Computed values

NiSO4 (Cmcm) / Boltzmann equation in the hybrid HSE06 / relative coherence contribution to the lattice thermal conductivity at 300 K (HSE06) 3.09 % / mode-averaged phonon linewidth normalized by frequency at 300 K with the HSE06 hybrid functional 1.6 %